DFT results

transition-state theory on r²SCAN+rVV10 gives the reaction Si-O + CH3OH → Si-OCH3 + H-O of one molecule with one Si-O bond in phosphosilicate glass with one P to eight Si (modelled as Si32P4O74) (at one 1.63 Å bond picked for a low transition state and for a low product, with the attacked Si bonded to 4 O, and the leaving O to 2 Si at an angle of 126° to the bond) (remark: not checked against measurements; the glass is a bond-switching model; no tunnelling or back reaction) a log10 of the prefactor in s⁻¹ (including the zero-point term, 900 °C) of 11.9. transition-state theory on r²SCAN+rVV10 predicts that the reaction Si-O + HBr → Si-Br + H-O of one molecule with one Si-O bond in hydrogen-free silicon oxycarbide glass with 9 atomic percent carbon (simulated as Si₄₂C₁₀O₆₄) (scission of one 1.65 Å bond chosen for its low-lying transition state, with 3 O and 1 C around the attacked silicon and 2 Si subtending 92° at the leaving oxygen) (remark: not checked against measurements; the glass is a bond-switching model; the highest of 2 saddles; no tunnelling or back reaction) has a log10 of the prefactor in s⁻¹ (including the zero-point term, 25 °C) of 12.7, a log10 of the rate constant in s⁻¹ (once the molecule is beside the bond, 400 °C) of 8.6, a log10 of the rate per bond in s⁻¹ (in equilibrium with the gas at 1 bar, 400 °C) of 5.2, a log10 of the prefactor in s⁻¹ (including the zero-point term, 400 °C) of 12.5, a log10 of the rate constant in s⁻¹ (once the molecule is beside the bond, 900 °C) of 10.3 and a log10 of the rate per bond in s⁻¹ (in equilibrium with the gas at 1 bar, 900 °C) of 5.4. transition-state theory on r²SCAN+rVV10 gives the reaction Si-O + CH3OH → Si-OCH3 + H-O of one molecule with one Si-O bond in amorphous porous organosilicate (SiCOH) with a 2:3 molar ratio of methyl groups to silicon (Si₂₇C₁₈O₄₅H₅₄ structural model) (scission of one 1.64 Å bond chosen for its low-lying transition state, with 3 O and 1 C around the attacked silicon and 2 Si subtending 128° at the leaving oxygen) (remark: not checked against measurements; the glass is a bond-switching model; no tunnelling or back reaction) a log10 of the prefactor in s⁻¹ (including the zero-point term, 900 °C) of 12.1. transition-state theory on r²SCAN+rVV10 gives the reaction Si-H + H2 → Si-H + H2 of one molecule with one Si-H bond in a-SiCN:H with 21 at.% H (modeled as Si₄₆N₃₂C₂₆H₂₈) (for a single site chosen for its low-energy transition state, bond length 1.47 Å, the Si under attack bound to 1 H, 2 N and 1 C and the departing H to 1 Si) (remark: not checked against measurements; the glass is a bond-switching model; the highest of 2 saddles; the H passes by way of another atom; no tunnelling or back reaction) a log10 of the prefactor in s⁻¹ (including the zero-point term, 25 °C) of 13.9, a log10 of the prefactor in s⁻¹ (including the zero-point term, 400 °C) of 13.1 and a log10 of the prefactor in s⁻¹ (including the zero-point term, 900 °C) of 12.8. transition-state theory on r²SCAN+rVV10 predicts that the reaction Y-O + H2 → Y-H + H-O of one molecule with one Y-O bond in non-crystalline Y₂O₃ (one scissile bond of 2.32 Å selected for a low-lying transition state, with 6 O around the target Y and 3 Y around the leaving O, whose other bonds are at 96° and 131° to it) (remark: not checked against measurements; a learned potential made the glass; other bonds change too; includes the molecule's move from another atom, where it may react more easily; no tunnelling or back reaction) has a log10 of the prefactor in s⁻¹ (including the zero-point term, 25 °C) of 13.6, a log10 of the prefactor in s⁻¹ (including the zero-point term, 400 °C) of 13.1 and a log10 of the prefactor in s⁻¹ (including the zero-point term, 900 °C) of 12.8. transition-state theory on r²SCAN+rVV10 predicts that the reaction Al-O + NH3 → Al-NH2 + H-O of one molecule with one Al-O bond in non-crystalline LaAlO₃ (at a representative 1.81 Å Al–O bond, attacked Al coordinated by 4 O, leaving O by 2 Al and 2 La at 94°, 97° and 158° to the bond) (remark: not checked against measurements; a learned potential made the glass; other bonds change too; includes the molecule's move from another atom, where it may react more easily; rough, as the saddle's unstable mode wasn't resolved; the attacked bond doesn't fully break; no tunnelling or back reaction) has a log10 of the prefactor in s⁻¹ (including the zero-point term, 25 °C) of 13.5, a log10 of the prefactor in s⁻¹ (including the zero-point term, 400 °C) of 13.3 and a log10 of the prefactor in s⁻¹ (including the zero-point term, 900 °C) of 13.2. transition-state theory on r²SCAN+rVV10 gives the reaction Si-O + CH3OH → Si-OCH3 + H-O of one molecule with one Si-O bond in OH-containing amorphous SiO₂ (OH/Si molar ratio 1/6, cell composition Si₃₆O₇₅H₆) (one site chosen for a low-lying TS, d(Si–O) = 1.63 Å, ∠Si–O–Si = 138°, 4 O on the attacked Si, 2 Si on the leaving O) (remark: not checked against measurements; the glass is a bond-switching model; no tunnelling or back reaction) a log10 of the prefactor in s⁻¹ (including the zero-point term, 25 °C) of 14.8, a log10 of the rate constant in s⁻¹ (once the molecule is beside the bond, 400 °C) of 8.1, a log10 of the rate per bond in s⁻¹ (in equilibrium with the gas at 1 bar, 400 °C) of 3.6, a log10 of the prefactor in s⁻¹ (including the zero-point term, 400 °C) of 13.8, a log10 of the rate constant in s⁻¹ (once the molecule is beside the bond, 900 °C) of 10.2 and a log10 of the rate per bond in s⁻¹ (in equilibrium with the gas at 1 bar, 900 °C) of 4.1. transition-state theory on r²SCAN+rVV10 gives the reaction Si-Si + H2S → Si-SH + H-Si of one molecule with one Si-Si bond in hydrogenated amorphous silicon carbide (SiC:H) with 42% H (modelled as Si40C44H60) (at one 2.39 Å bond picked for a low product, with the attacked Si bonded to 2 C and 2 Si, and the leaving Si to 1 H, 2 C and 1 Si at angles of 98°, 116° and 116° to the bond) (remark: not checked against measurements; the glass is a bond-switching model; other bonds change too; no tunnelling or back reaction) a log10 of the prefactor in s⁻¹ (including the zero-point term, 25 °C) of 14.2, a log10 of the rate constant in s⁻¹ (once the molecule is beside the bond, 400 °C) of 1.5, a log10 of the rate per bond in s⁻¹ (in equilibrium with the gas at 1 bar, 400 °C) of -9.2, a log10 of the prefactor in s⁻¹ (including the zero-point term, 400 °C) of 13.4, a log10 of the rate constant in s⁻¹ (once the molecule is beside the bond, 900 °C) of 6.3 and a log10 of the rate per bond in s⁻¹ (in equilibrium with the gas at 1 bar, 900 °C) of -2.9. transition-state theory on r²SCAN+rVV10 predicts that the reaction Si-F + H2S → Si-SH + HF of one molecule with one Si-F bond in Si₃₆F₈O₆₈ model of FSG (SiOF) containing 7 atom % F (cleavage of one 1.58 Å bond chosen for a low-lying transition state, between an attacked Si bonded to 1 F and 3 O and a leaving F bonded to 1 Si) (remark: not checked against measurements; the glass is a bond-switching model; no tunnelling or back reaction) has a log10 of the prefactor in s⁻¹ (including the zero-point term, 25 °C) of 12.1, a log10 of the rate constant in s⁻¹ (once the molecule is beside the bond, 400 °C) of -3.6, a log10 of the rate per bond in s⁻¹ (in equilibrium with the gas at 1 bar, 400 °C) of -6.3, a log10 of the prefactor in s⁻¹ (including the zero-point term, 400 °C) of 11.4, a log10 of the rate constant in s⁻¹ (once the molecule is beside the bond, 900 °C) of 2.6 and a log10 of the rate per bond in s⁻¹ (in equilibrium with the gas at 1 bar, 900 °C) of -1.2. transition-state theory on r²SCAN+rVV10 gives the reaction La-O + H2S → La-SH + H-O of one molecule with one La-O bond in amorphous La2Si2O7 (at one 2.64 Å bond picked for a low transition state and for a low product, with the attacked La bonded to 9 O, and the leaving O to 3 La at angles of 95° and 138° to the bond) (remark: not checked against measurements; a learned potential made the glass; other bonds change too; the attacked bond doesn't fully break; no tunnelling or back reaction) a log10 of the prefactor in s⁻¹ (including the zero-point term, 25 °C) of 12.9, a log10 of the prefactor in s⁻¹ (including the zero-point term, 400 °C) of 12.9 and a log10 of the prefactor in s⁻¹ (including the zero-point term, 900 °C) of 12.9. transition-state theory on r²SCAN+rVV10 predicts that the reaction Se-Se + HCl → Se-Cl + H-Se of one molecule with one Se-Se bond in amorphous As2Se3 (at one 2.35 Å bond picked as typical, with the attacked Se bonded to 1 Se and 1 As, and the leaving Se to 1 Se and 1 As at an angle of 103° to the bond) (remark: not checked against measurements; a learned potential made the glass; other bonds change too; rough, as the saddle's unstable mode wasn't resolved; no tunnelling or back reaction) has a log10 of the prefactor in s⁻¹ (including the zero-point term, 900 °C) of 12.9. transition-state theory on r²SCAN+rVV10 predicts that the reaction Mg-O + NH3 → Mg-NH2 + H-O of one molecule with one Mg-O bond in non-crystalline CaMgSi₂O₆ (one 1.99 Å bond taken as typical, Mg (attacked, 5 O neighbours) and O (leaving, 1 Si, 1 Mg and 1 Ca neighbours at 101° and 114° to the bond)) (remark: not checked against measurements; a learned potential made the glass; other bonds change too; includes the molecule's move from another atom, where it may react more easily; the product is barely a minimum; no tunnelling or back reaction) has a log10 of the prefactor in s⁻¹ (including the zero-point term, 25 °C) of 14.1, a log10 of the prefactor in s⁻¹ (including the zero-point term, 400 °C) of 13.1 and a log10 of the prefactor in s⁻¹ (including the zero-point term, 900 °C) of 12.8. transition-state theory on r²SCAN+rVV10 gives the reaction Si-N + H2 → Si-H + H-N of one molecule with one Si-N bond in amorphous Si4O5N2 (at one 1.73 Å bond picked as typical, with the attacked Si bonded to 2 O and 2 N, and the leaving N to 3 Si at angles of 131° and 131° to the bond) (remark: not checked against measurements; a learned potential made the glass; rough, as the saddle's unstable mode wasn't resolved; the attacked bond doesn't fully break; a higher saddle may lie on the way; no tunnelling or back reaction) a log10 of the prefactor in s⁻¹ (including the zero-point term, 25 °C) of 10.4, a log10 of the rate constant in s⁻¹ (once the molecule is beside the bond, 400 °C) of -9.7, a log10 of the rate per bond in s⁻¹ (in equilibrium with the gas at 1 bar, 400 °C) of -13.5, a log10 of the prefactor in s⁻¹ (including the zero-point term, 400 °C) of 10.5, a log10 of the rate constant in s⁻¹ (once the molecule is beside the bond, 900 °C) of -1.2 and a log10 of the rate per bond in s⁻¹ (in equilibrium with the gas at 1 bar, 900 °C) of -5.1. transition-state theory on r²SCAN+rVV10 predicts that the reaction Si-N + CH3OH → Si-OCH3 + H-N of one molecule with one Si-N bond in a-SiOCN (11 at.% H, Si₄₀O₄₀N₁₈C₁₀H₁₄ supercell) (one representative 1.72 Å bond, attacked Si coordinated by 2 O and 2 N, leaving N by 3 Si at 122° and 127° to that bond) (remark: not checked against measurements; the glass is a bond-switching model; other bonds change too; the attacked bond doesn't fully break; no tunnelling or back reaction) has a log10 of the prefactor in s⁻¹ (including the zero-point term, 25 °C) of 14.0, a log10 of the rate constant in s⁻¹ (once the molecule is beside the bond, 400 °C) of -6.7, a log10 of the rate per bond in s⁻¹ (in equilibrium with the gas at 1 bar, 400 °C) of -14.8, a log10 of the prefactor in s⁻¹ (including the zero-point term, 400 °C) of 13.0, a log10 of the rate constant in s⁻¹ (once the molecule is beside the bond, 900 °C) of 1.4 and a log10 of the rate per bond in s⁻¹ (in equilibrium with the gas at 1 bar, 900 °C) of -6.9. transition-state theory on r²SCAN+rVV10 gives the reaction In-O + NH3 → In-NH2 + H-O of one molecule with one In-O bond in non-crystalline In₂O₃ (attack at the In of one InO6 unit, on a typical 2.24 Å bond whose leaving O is shared by 4 In at 99°, 100° and 103° to it) (remark: not checked against measurements; a learned potential made the glass; other bonds change too; includes the molecule's move from another atom, where it may react more easily; rough, as the saddle's unstable mode wasn't resolved; the attacked bond doesn't fully break; no tunnelling or back reaction) a log10 of the prefactor in s⁻¹ (including the zero-point term, 25 °C) of 13.7, a log10 of the prefactor in s⁻¹ (including the zero-point term, 400 °C) of 13.2 and a log10 of the prefactor in s⁻¹ (including the zero-point term, 900 °C) of 13.1. transition-state theory on r²SCAN+rVV10 gives the reaction Ge-O + NH3 → Ge-NH2 + H-O of one molecule with one Ge-O bond in non-crystalline GeO₂ (scission of one 1.76 Å bond chosen for its low-energy product, with 4 O around the attacked germanium and 2 Ge subtending 142° at the leaving oxygen) (remark: not checked against measurements; a learned potential made the glass; no tunnelling or back reaction) a log10 of the prefactor in s⁻¹ (including the zero-point term, 25 °C) of 13.6, a log10 of the rate constant in s⁻¹ (once the molecule is beside the bond, 400 °C) of 8.7, a log10 of the rate per bond in s⁻¹ (in equilibrium with the gas at 1 bar, 400 °C) of 4.7, a log10 of the prefactor in s⁻¹ (including the zero-point term, 400 °C) of 13.1, a log10 of the rate constant in s⁻¹ (once the molecule is beside the bond, 900 °C) of 10.4 and a log10 of the rate per bond in s⁻¹ (in equilibrium with the gas at 1 bar, 900 °C) of 4.7. transition-state theory on r²SCAN+rVV10 predicts that the reaction S-S + H2O → S-OH + H-S of one molecule with one S-S bond in non-crystalline GeS₂ (at one typical 2.02 Å bond, attacked S bonded to 1 S and 1 Ge, leaving S bonded to 1 S and 1 Ge at 105° to the bond) (remark: not checked against measurements; a learned potential made the glass; the highest of 2 saddles; no tunnelling or back reaction) has a log10 of the prefactor in s⁻¹ (including the zero-point term, 900 °C) of 12.1. transition-state theory on r²SCAN+rVV10 gives the reaction Si-O + H2 → Si-H + H-O of one molecule with one Si-O bond in SiOₓ glass (x = 1.75, simulated as Si₄₀O₇₀) (scission of one 1.63 Å bond chosen for its low-energy product, with 4 O around the attacked silicon and 2 Si subtending 139° at the leaving oxygen) (remark: not checked against measurements; the glass is a bond-switching model; no tunnelling or back reaction) a log10 of the prefactor in s⁻¹ (including the zero-point term, 25 °C) of 9.8, a log10 of the rate constant in s⁻¹ (once the molecule is beside the bond, 400 °C) of -8.1, a log10 of the rate per bond in s⁻¹ (in equilibrium with the gas at 1 bar, 400 °C) of -11.0, a log10 of the prefactor in s⁻¹ (including the zero-point term, 400 °C) of 9.7, a log10 of the rate constant in s⁻¹ (once the molecule is beside the bond, 900 °C) of -0.6 and a log10 of the rate per bond in s⁻¹ (in equilibrium with the gas at 1 bar, 900 °C) of -3.5. transition-state theory on r²SCAN+rVV10 gives the reaction Ge-Ge + H2S → Ge-SH + H-Ge of one molecule with one Ge-Ge bond in amorphous GeSe (at one 2.72 Å bond picked as typical, with the attacked Ge bonded to 2 Se and 1 Ge, and the leaving Ge to 2 Se and 2 Ge at angles of 114°, 115° and 127° to the bond) (remark: not checked against measurements; a learned potential made the glass; other bonds change too; no tunnelling or back reaction) a log10 of the prefactor in s⁻¹ (including the zero-point term, 25 °C) of 14.2, a log10 of the rate constant in s⁻¹ (once the molecule is beside the bond, 400 °C) of 11.3, a log10 of the prefactor in s⁻¹ (including the zero-point term, 400 °C) of 13.5, a log10 of the rate constant in s⁻¹ (once the molecule is beside the bond, 900 °C) of 12.1 and a log10 of the prefactor in s⁻¹ (including the zero-point term, 900 °C) of 13.3. transition-state theory on r²SCAN+rVV10 gives the reaction B-O + HCl → B-Cl + H-O of one molecule with one B-O bond in Si₃₀B₈O₇₂ glass (a borosilicate with cation ratio B:Si = 4:15) (scission of one 1.37 Å bond chosen for its low-energy product, with 3 O around the attacked boron and 2 B subtending 130° at the leaving oxygen) (remark: not checked against measurements; the glass is a bond-switching model; no tunnelling or back reaction) a log10 of the prefactor in s⁻¹ (including the zero-point term, 25 °C) of 12.3, a log10 of the rate constant in s⁻¹ (once the molecule is beside the bond, 400 °C) of 4.3, a log10 of the rate per bond in s⁻¹ (in equilibrium with the gas at 1 bar, 400 °C) of 1.4, a log10 of the prefactor in s⁻¹ (including the zero-point term, 400 °C) of 11.7, a log10 of the rate constant in s⁻¹ (once the molecule is beside the bond, 900 °C) of 7.3 and a log10 of the rate per bond in s⁻¹ (in equilibrium with the gas at 1 bar, 900 °C) of 3.4.